Crystal & Space group & System & Functional & Valence band maximum below the vacuum level [eV] \\
\hline
CaLaCoNbO6 & Pc & (010) surface & DFT (r2SCAN) & 5.01 \\
stibioclaudetite (SbAsO$_{3}$) & - & (010) slab & r2SCAN+rVV10 & 6.06 \\
CdSe2O5 & C2/c & (11-1) surface & r2SCAN+rVV10 & 6.76 \\
YCsS$_{4}$ & P4/nbm & (001) slab & r2SCAN+rVV10 & 0.96 \\
Pd$_{2}$MnZn$_{2}$O$_{8}$ & C2/m & (100) slab & r2SCAN+U & 6.78 \\
Al2CO & R-3m & (01-12) surface & DFT (r2SCAN) & 3.36 \\
HfSi$_{2}$O$_{6}$ & C2/c & (110) slab & DFT (r2SCAN) & 7.21 \\
PbO-type ferrous selenide & - & (001) slab & r2SCAN+rVV10 & 4.95 \\
AlHg$_{2}$CuTe$_{4}$ & Pmn2$_{1}$ & (110) slab & r2SCAN+rVV10 & 5.09 \\
SrLaMgRuO6 & Pc & (010) facet & DFT (r2SCAN) & 5.09 \\
ordered ZnSe$_{0.8}$S$_{0.2}$ & R3m & (11$\bar{2}$0) slab & r2SCAN+rVV10 & 6.01 \\
SbAsS3 & P21/c & (010) surface & r2SCAN+rVV10 & 5.90 \\
KGe3As3 & Pnma & (001) surface & r2SCAN+rVV10 & 3.19 \\
HfCa$_{2}$O$_{4}$ & Pbca & (001) slab & DFT (r2SCAN) & 4.83 \\
rubidium trimolybdate & C2/c & (110) slab & DFT (r2SCAN) & 7.14 \\
Pd$_{3}$CaBa$_{2}$O$_{6}$ & Fmmm & (010) slab & DFT (r2SCAN) & 2.02 \\
HgZnS2 & R3m & (11-20) surface & r2SCAN+rVV10 & 5.90 \\
scheelite-type sodium perrhenate & - & (101) slab & DFT (r2SCAN) & 7.44 \\
V$_{3}$Ca$_{2}$O$_{8}$ & C2/m & (31$\bar{1}$) slab & r2SCAN+rVV10 & 4.38 \\
Mn$_{3}$Ni$_{2}$O$_{8}$ & C2/m & (100) slab & r2SCAN+U & 5.91 \\
dicalcium cuprate & Immm & (001) slab & DFT (r2SCAN) & 3.21 \\
magnesium tantalate & P4$_{2}$/mnm & (110) slab & r2SCAN+rVV10 & 7.96 \\
hafnium dioxide & Pbcn & (111) slab & DFT (r2SCAN) & 7.00 \\
K3Na8Fe(NO3)2(SO4)6·6H2O & R-3 & (0001) surface & r2SCAN+U+rVV10 & 5.44 \\
β-VTeO4 & P21/c & (100) surface & DFT (r2SCAN) & 5.95 \\
ordered Sr$_{0.25}$Ca$_{0.75}$O & I4/mmm & (100) slab & DFT (r2SCAN) & 3.95 \\
Ca3Zr2O7 & Cmcm & (001) surface & DFT (r2SCAN) & 6.39 \\
Ag2HgSiSeS3 & Pc & (010) surface & r2SCAN+rVV10 & 5.82 \\
BiLiBr$_{4}$ & C2/m & (100) slab & r2SCAN+D4 & 7.27 \\
sodium tetrachlorogallate & P2$_{1}$2$_{1}$2$_{1}$ & (001) slab & r2SCAN+rVV10 & 8.11 \\
Ni$_{2}$Gd$_{2}$O$_{5}$ & P4/mmm & (102) slab & r2SCAN+U & 5.31 \\
gallium vanadate & I$\bar{4}$ & (100) slab & DFT (r2SCAN) & 8.60 \\